{"formula": "Cu1 In1 La4", "sg": "#15", "xc": "r²SCAN", "Bader volume averaged over La sites [Å3]": 30.4, "Bader volume averaged over Cu sites [Å3]": 24.4, "Bader volume averaged over In sites [Å3]": 38.6}
{"formula": "Ba3 Ga2 Ge1 Sn1", "sg": "#44", "xc": "r²SCAN", "Bader volume averaged over Ba sites [Å3]": 31.6, "Bader volume averaged over Ga sites [Å3]": 26.9, "Bader volume averaged over Sn sites [Å3]": 44.2, "Bader volume averaged over Ge sites [Å3]": 39.4}
{"formula": "HfP2O7", "sg": "P-1", "xc": "r²SCAN", "Bader volume averaged over Hf sites [Å3]": 9.9, "Bader volume averaged over P sites [Å3]": 2.8, "Bader volume averaged over O sites [Å3]": 16.9}
{"formula": "Au1 N3 Ti4", "sg": "#194", "xc": "r²SCAN", "Bader volume averaged over Au sites [Å3]": 22.9, "Bader volume averaged over Ti sites [Å3]": 8.6, "Bader volume averaged over N sites [Å3]": 11.3}